When DyNiGa4 (Cmcm) is calculated with r2SCAN (remark: 4f levels left out), the calculated band gap is 0.00 eV.